DFT results

Calculations on Tl3BO3 [P63/m] with G0W0 with spin-orbit coupling yield a calculated bandgap energy of 2.48 eV.

Calculations on NaTc3O9 [P-3m1] with r2SCAN, from the Fermi surface yield a ⟨ħω_p⟩ of 5.31 eV.

Calculations on RbMg2GaF6 [R3m] with r2SCAN, of the electrons alone, at long wavelengths yield a RI of 1.614 and a Δn of 0.008.

With r2SCAN, we obtain for InSnP [P3m1, No. 156] a magnetic moment of 0.00 μB per atom.

Calculations on InGaO₃ [Pna2₁, No. 33] with HSE06 yield a magnetic moment of 0.00 μB per atom.

Calculations on BaSnSb₂Te₅ [P3m1, No. 156] with HSE06+D3 yield a calculated bandgap energy of 0.62 eV.

With a fit to the RPA's screening (on r2SCAN's bands), we obtain for NH4SnF3 [Cm] an inverse screening radius of 1.25 Å⁻¹.

With GW (G0W0 from r2SCAN), we obtain for CsNaAc₂O₄ [P3m1, No. 156] a calculated bandgap energy of 5.07 eV.

Calculations on HoCu3Cl6 [P31m] with HSE06 (remark: 4f levels left out) yield a calculated bandgap energy of 4.17 eV.

With r2SCAN, we obtain for PbO [P4/nmm] a static dielectric constant of 14.9. Experimentally, it has a static permittivity of 25.9 (tetragonal, 298 K).

Calculations on ZnAl [P6₃/mmc, No. 194] with r2SCAN, for the best-conducting or the mean polarisation (remark: above a zero of ε1 at 1.06 eV that is too damped to count) yield a lowest plasmon energy ħω_p (highest-conductivity or averaged polarization) of 15.39 eV.

With PBEsol, we obtain for ZrTiAl₆ [Fm3̄m, No. 225] an Allen–Dynes logarithmic average frequency of 25.3 meV, a clean-limit London penetration depth of 37 nm, an intrinsic coherence length ξ0 of 4297 nm and a λ⟨ω²⟩ of 281 meV².

With r2SCAN, from the optical spectrum, we obtain for Y₂In [P6₃/mmc, No. 194] (wavelength: 633, thickness: 10) a Drude plasma frequency of 2.66 eV.

Calculations on Lu₂PBr₂ [P3̄m1, No. 164] with r2SCAN+rVV10 yield a volumetric mass density of 7.14 g cm⁻³, an energy relative to competing phases of -94 meV/atom, an energy of cohesion of 5.06 eV atom⁻¹ and a total density of states (TDOS) at EF of 0.22 per eV per atom.

Calculations on Tl₆In₆Se₁₁S [C2/m, No. 12] with r2SCAN+rVV10 yield a mean atomic volume of 26.3 Å^3/atom.

Calculations on CdInBr₃ [Pm3̄m, No. 221] (gap: HSE06, wavelength: 589, thickness: 500) with r2SCAN with independent particles and HSE06's gap yield a difference in optical absorption threshold between polarizations of 0.00 eV, an optical absorption coefficient α at 589 nm of 0.00 per μm, a photovoltaic efficiency limit for an absorber thickness of 500 nm of 5.3 % and a high-frequency dielectric constant ε∞ in the independent-particle approximation of 4.41.

Calculations on KLaO2 [R-3m] with r2SCAN yield an electronic dielectric constant of 3.47, a minimum optical phonon frequency at q = 0 of 90 cm-1 and a highest Γ-point phonon frequency including LO–TO splitting of 490 cm-1.

With r2SCAN, we obtain for Be2TiO4 [P21212] (remark: without LO-TO splitting) a highest Γ-point phonon frequency of 987 cm-1.

Calculations on Bi₂Sn₂Se₅ [C2/m, No. 12] with r2SCAN, of the electrons alone, at long wavelengths yield a Δn of 0.556 and a RI of 4.513.

With a learned potential, harmonic, on a structure that the potential relaxed and DFT didn't, we obtain for Ag2TaVO6 [P21] a lowest Γ-point optical phonon frequency from a machine-learned potential (negative if imaginary) of 38 cm-1, a highest Γ-point phonon frequency without LO-TO splitting (machine-learning potential) of 908 cm-1, a lowest phonon frequency at cell-doubling wavevectors from a machine-learning potential (negative if imaginary) of 48 cm-1, a most negative phonon frequency (MLIP, 0 if no imaginary modes) of 0 cm-1, a highest phonon frequency from a machine-learned interatomic potential of 908 cm-1 and an average phonon frequency from a machine-learning interatomic potential of 323 cm-1.

Calculations on KInTe₂ [I4/mcm, No. 140] with an independent-particle absorption spectrum (r2SCAN+rVV10, shifted to HSE06's gap) yield a birefringence Δn at 589 nm of 0.373, a refractive index at a wavelength of 589 nm of 2.99 and a calculated optical absorption edge minus bandgap of 0.79 eV.

Calculations on LiY₂AgO₄ [C2, No. 5] with r2SCAN, of the electrons alone, at long wavelengths yield a RI of 2.066 and a Δn of 0.066.

With HSE06, we obtain for In₂O₂(CO₃) [Cm, No. 8] an E_f of -1.48 eV atom⁻¹.

With r2SCAN, we obtain for LiPdBi [F4̄3m, No. 216] a fraction of incident solar radiation absorbed by a flat surface of 24 %, a Q_LSP (−ε′/ε″) at 633 nm of 3.82, a 633 nm reflectivity of 87 % and a visible light transmittance of a film 10 nm thick of 68 %.